Calculated properties

At the rigid-ion Morse (force field) level, SrCaSn2O6 (space group Fm-3m) (at 5 GPa) shows a cell volume per atom of 12.8 Å³ per atom.
According to PBEsol, As₃Ga₅Sb₂ (space group No. 8) ((001) in-plane biaxial strain of -1.2%) has an a-axis length of 13.54 Å, a length of lattice vector b of 4.089 Å, a unit-cell parameter c of 10.12 Å, a volumetric mass density of 5.529 g cm⁻³, an avg. NN distance rNN of 2.475 Å and a minimum first-shell coordination distance d_min of Sb of 2.590 Å.
At the r2SCAN level, a sheet of GeSc₂Se₂Te₂ (-1% in-plane biaxial strain) shows a DOS near EF (about ±0.2 eV) of 0.234 states/eV per atom.
According to r2SCAN, CoNiSi (space group No. 216) has a DOS near EF (about ±0.2 eV) of 1.188 states/eV per atom, a ⟨vF⟩ of 2.546 10⁵ m/s, a spin polarisation near the Fermi level of -64.88 % and a largest local magnetic moment (spin contribution) of 1.631 μB.
According to PBE, PRuSc (space group No. 189) ((0001) in-plane biaxial strain of +2%) has a cell volume per atom of 15.4 Å³ per atom.
At the LDA level, cesium auride (CsAu) (space group No. 221) shows a harmonic average of the effective mass of holes over crystal directions of 0.098 m_e.
At the WC level, Na6CSe (space group Pmmm) shows a DOS near EF (about ±0.2 eV) of 0.294 states/eV per atom.
At the PBE+D3(BJ) level, a sheet of gallium telluride (GaTe) (-0.75% in-plane biaxial strain) shows a conduction band minimum below the vacuum level of 3.77 eV.
At the r2SCAN+D3(BJ) level, As₄S₃Te₃ (space group No. 12) shows a cell volume per atom of 24.7 Å³ per atom.
At the LDA level, ScY (space group No. 187) shows a cell volume per atom of 26.1 Å³ per atom.
At the r2SCAN level, SnGeO4 (space group P2/c) shows an a-axis length of 4.554 Å, a length of lattice vector b of 5.515 Å, a unit-cell parameter c of 4.991 Å, a volumetric mass density of 6.771 g cm⁻³, an avg. NN distance rNN of 1.904 Å and an interaxial angle β in the conventional cell of 92.53 deg.
According to PBE, Ge₂HfO₈Si (space group No. 47) (remark: without LO-TO splitting) has a maximum zone-center phonon frequency (no LO-TO splitting) of 875 cm-1.